Computed values

When the reaction AlI3* → AlI2* + I* on Al-terminated θ-CuAl2(001) precovered with 15.7 Al per nm² (lateral cell area: 1.46 nm²) is calculated with RPBE//rev-vdW-DF2, the transition-state level on the energy profile, with the gas-phase reactant as zero is -0.91 eV.
We ran RPBE//rev-vdW-DF2 on dissociation of adsorbed SiH2I2 into SiHI2* and H* on Si-terminated CoSi2(111) bearing 1.8 PF3 per nm² (lateral cell area: 1.12 nm²) (remark: any barrier to entering the layer is left out) and found that its transition-state level on the energy profile, with the gas-phase reactant as zero is 0.88 eV.
We ran RPBE//rev-vdW-DF2 on the reaction RhCl(CO)2* → RhCl(CO)* + CO* on Rh(211) precovered with 3.7 Si per nm² (1.07 nm² cell) (remark: the top lies below the separated reactants or products) and found that its transition-state level on the energy profile, with the gas-phase reactant as zero is -2.86 eV.
We ran RPBE//rev-vdW-DF2 on the reaction N2H4* → NH2NH* + H* on Ir(111) precovered with 3.1 acac per nm² (1.61 nm² cell, acac: acetylacetonate) (remark: the layer has a lower arrangement that the search missed; the barrier may be too high, as the path starts above the reactants' lowest state; the search may have missed a lower arrangement of the layer; any barrier to entering the layer is left out) and found that its transition-state level on the energy profile, with the gas-phase reactant as zero is 1.09 eV.
When SiH3N(CH3)2(ads) → SiH2N(CH3)2(ads) + H(ads) on TaSi2(10-12) (Si termination, I precoverage 6.5 nm⁻²) (lateral cell area: 1.53 nm²) is calculated with RPBE//rev-vdW-DF2 (remark: the surface itself rearranges; the search may have missed a lower arrangement of the layer), the transition-state level on the energy profile, with the gas-phase reactant as zero is 3.30 eV.
We ran optB88-vdW//rev-vdW-DF2 on the reaction (CH3)3CNH2* → CH3C(CH2)(CH3)NH2* + H* on Ru(0001) precovered with 1.3 dmbd per nm² (1.59 nm² cell, dmbd: 2,3-dimethylbutadiene) (remark: the same calculation in rev-vdW-DF2 missed its lab check on clean surfaces' barriers; any barrier to entering the layer is left out) and found that its transition-state level on the energy profile, with the gas-phase reactant as zero is -0.51 eV.
When the reaction CF2O* → CF2* + O* on Pt(111) is calculated with RPBE//rev-vdW-DF2, the transition-state level on the energy profile, with the gas-phase reactant as zero is 2.10 eV.
We ran RPBE//rev-vdW-DF2 on dissociation of adsorbed SiH3N(CH3)2 into SiH2N(CH3)2* and H* on Si-terminated Mo3Si(110) bearing 3.7 PF3 per nm² (lateral cell area: 1.35 nm²) (remark: the layer rearranges into a higher form than its reference, and a lower one may exist) and found that its transition-state level on the energy profile, with the gas-phase reactant as zero is 0.52 eV and its change in transition-state energy from the clean surface, with both energies relative to the gas is 1.49 eV.
When the reaction SiHCl3* → SiHCl2* + Cl* on Si-terminated NbSi2(10-12) precovered with 16.9 Nb per nm² (1.53 nm² cell) is calculated with optB88-vdW//rev-vdW-DF2 (remark: the same calculation in rev-vdW-DF2 missed its lab check on clean surfaces' barriers; the surface itself rearranges; counts from the reactant's rearranged layer; the layer is metastable; the path may rise further; only an estimate, as no saddle converged; a reactant or product has no intact minimum), the transition-state level on the energy profile, with the gas-phase reactant as zero is -0.82 eV.
We ran optB88-vdW//rev-vdW-DF2 on CH3CH(CH3)OH* → CH3CH(CH2)OH* + H* on Mo(110) precovered with 3.6 PF3/nm² (lateral cell area: 1.12 nm²) (remark: the same calculation in rev-vdW-DF2 missed its lab check on clean surfaces' barriers; any barrier to entering the layer is left out) and found that its transition-state level on the energy profile, with the gas-phase reactant as zero is -0.83 eV.
We ran RPBE//rev-vdW-DF2 on Ni(CH2CHCH2)2* dissociation to Ni(CH2CHCH2)(CH2CHCH)* and H* on the Al/Ni-terminated NiAl(110) surface at a preadsorbed CH3 coverage of 6.4 nm⁻² (lateral cell area: 0.94 nm²) (remark: the barrier may be far too high, as the path may not begin at the reactant's lowest pose) and found that its transition-state level on the energy profile, with the gas-phase reactant as zero is 2.78 eV.
When the reaction Al(CH3)2Cl* → Al(CH3)Cl* + CH3* on Al/Ir-terminated IrAl(110) precovered with 9.8 F per nm² (1.02 nm² cell) is calculated with RPBE//rev-vdW-DF2 (remark: the layer has a lower arrangement that the search missed; the barrier may be too high, as the path starts above the reactants' lowest state; the saddle has no imaginary mode on a rigid slab; the surface itself rearranges; the layer rearranges into a higher form than its reference, and a lower one may exist; the search may have missed a lower arrangement of the layer; may include a further rebuilding of the surface; an earlier saddle may be higher; further bonds break past the saddle), the transition-state level on the energy profile, with the gas-phase reactant as zero is -0.51 eV.
We ran RPBE//rev-vdW-DF2 on the reaction Ti(CH3)Cl3* → TiCl3* + CH3* on Al-terminated γ-TiAl(110) precovered with 3.7 CH3CH(CH2)CH3 per nm² (lateral cell area: 1.37 nm²) (remark: the saddle has no imaginary mode on a rigid slab; the layer rearranges into a higher form than its reference, and a lower one may exist; may include a further rebuilding of the surface; any barrier to entering the layer is left out) and found that its transition-state level on the energy profile, with the gas-phase reactant as zero is 2.64 eV.
When the reaction Mo((CH3)3CN)2(N(CH3)2)2* → Mo((CH3)3CN)(N(CH3)2)2* + (CH3)3CN* on Si-terminated tetragonal MoSi2(112) precovered with 19.4 Mo per nm² (lateral cell area: 1.65 nm²) is calculated with optB88-vdW//rev-vdW-DF2 (remark: the same calculation in rev-vdW-DF2 missed its lab check on clean surfaces' barriers; only an estimate, as no saddle converged), the transition-state level on the energy profile, with the gas-phase reactant as zero is -5.80 eV.
When AlCl3* → AlCl2* + Cl* on Sc-precovered Al/Sc-terminated Al3Sc(111) (10.3 Sc/nm²) (lateral cell area: 1.16 nm²) is calculated with rev-vdW-DF2 (remark: this method missed its lab check on clean surfaces' barriers; the surface itself rearranges; the program warned about an electronic state), the transition-state level on the energy profile, with the gas-phase reactant as zero is -3.97 eV and the change in transition-state energy from the clean surface, with both energies relative to the gas is -2.25 eV.
We ran optB88-vdW//rev-vdW-DF2 on the reaction AlH3(N(CH3)3)* → AlH2(N(CH3)3)* + H* on Al-terminated RuAl(100) precovered with 2.5 Me-amd per nm² (1.61 nm² cell, Me-amd: N,N'-dimethylacetamidinate) (remark: the same calculation in rev-vdW-DF2 missed its lab check on clean surfaces' barriers; any barrier to entering the layer is left out) and found that its transition-state level on the energy profile, with the gas-phase reactant as zero is -0.87 eV.
We ran rev-vdW-DF2 on the reaction Al(CH3)3* → Al(CH3)2* + CH3* on Al/Rh-terminated RhAl(110) precovered with 15.8 Rh per nm² (1.01 nm² cell) (remark: this method missed its lab check on clean surfaces' barriers; only an estimate, as no saddle converged; further bonds break past the saddle) and found that its transition-state level on the energy profile, with the gas-phase reactant as zero is -2.42 eV.
When the reaction Ti(C6H6)2* → Ti(cyclo[CCHCHCHCHCH])(C6H6)* + H* on N/Ti-terminated TiN(100) is calculated with RPBE//rev-vdW-DF2 (remark: the barrier may be too low, as DFT didn't follow the whole path), the transition-state level on the energy profile, with the gas-phase reactant as zero is 1.44 eV.
When SiH3N(CH3)2* dissociation to SiH2N(CH3)2* and H* on CH3CH(CH3)O-precovered (4.4 nm⁻²), Si-terminated C54-TiSi2(111) (lateral cell area: 1.36 nm²) is calculated with r2SCAN+rVV10//rev-vdW-DF2 (remark: the same calculation in rev-vdW-DF2 missed its lab check on clean surfaces' barriers; the layer has a lower arrangement that the search missed; the surface itself rearranges; counts from the reactant's rearranged layer; the top may be too high, as its layer is in a higher form than the reactant's; the search may have missed a lower arrangement of the layer), the transition-state level on the energy profile, with the gas-phase reactant as zero is 1.34 eV.
We ran rev-vdW-DF2 on the reaction SiI3N(C(CH3)(NCH3))(CH3)* → SiI2N(C(CH3)(NCH3))(CH3)* + I* on Ni/Si-terminated NiSi(010) (axes b < a < c) (remark: this method missed its lab check) and found that its transition-state level on the energy profile, with the gas-phase reactant as zero is -1.74 eV.
When the reaction Ni(CH2CHCH2)(Cp)* → Ni(Cp)* + CH2CHCH2* on Ni-terminated δ-Ni2Si(100) (axes b < a < c) precovered with 7.6 H per nm² (lateral cell area: 1.05 nm²) is calculated with RPBE//rev-vdW-DF2 (remark: the layer rearranges into a higher form than its reference, and a lower one may exist; close to its periodic image, so may depend on the cell's size; a lower path may have been missed; only an estimate, as no saddle converged), the transition-state level on the energy profile, with the gas-phase reactant as zero is 0.49 eV.
When dissociation of adsorbed SiH3Cl into SiH3* and Cl* on the Co/Si-terminated (100) surface of CoSi at a Cl precoverage of 8.5 nm⁻² (lateral cell area: 1.17 nm²) is calculated with rev-vdW-DF2 (remark: this method missed its lab check on clean surfaces' barriers; the saddle has no imaginary mode on a rigid slab; the layer rearranges into a higher form than its reference, and a lower one may exist), the transition-state level on the energy profile, with the gas-phase reactant as zero is 2.97 eV.